[vdW-DF3-opt2] Hf2PtSe4Te2 (Cm, #8): cell volume per atom = 25.3 A^3/atom
[r2SCAN+rVV10] InGa3AlN5 (Imm2, #44), neutral In vacancy defect, 50-atom supercell: M_tot per cell = 3 μ_B, max. atomic spin moment ms = 0.628 μ_B
[DFT-r2SCAN] Bi2SSe2 (C2/m), Pb substituting for Bi, 1 in 14: length of lattice vector a = 7.166 Å, unit-cell parameter b = 12.48 Å, unit-cell parameter c = 4.088 Å, mean dopant–neighbour distance over the 6 closest atoms = 2.956 Å, change in average atomic volume = -0.562 %
[DFT-HSE06] Ru2B3 (P63/mmc, #194), Ge substitutional on Ru, on 1 of 16 sublattice sites: substitution energy E_sub = 5.51 eV
[DFT-PBEsol] Ta4Ga2C (Pbam, #55) (remark: without LO-TO splitting): top zone-centre optical mode = 706 1/cm
[DFT-r2SCAN] CsNaSe (P4/nmm, #129), Cd substitutional on Na, on 1 of 8 sublattice sites: length of lattice vector a = 4.991 Å, unit-cell parameter c = 8.184 Å, mean dopant–neighbour distance over the 4 closest atoms = 2.980 Å, change in average atomic volume = 0.760 %
[vdW-DF-cx] TaIr (Pmma, #51): density of states N(E) averaged over approximately EF ± 0.4 eV = 0.773 states/eV per atom
[HLE17] SrSiO3 (Pna21), (010) surface, 11.3 Å film: EA = 1.76 eV
[SevenNet-l3i5 (machine-learned potential)] IrCoCu2Al6 (P3m1, #156): bulk elastic modulus = 126 GPa
[DFT-PBEsol] BaLa2Pt (R-3m, #166), neutral La vacancy defect, 28-atom supercell: density of states N(E) averaged over approximately EF ± 0.4 eV = 1.289 states/eV per atom
[Tersoff (force field)] zinc-blende beryllia(110) slab, 10.8 Å thick: surface energy σ = 0.88 J/m²
[DFT-r2SCAN] Zr3RuZn2(10-10) slab (P-3m1, #164), 15.9 Å thick: E_vac − EF = 3.75 eV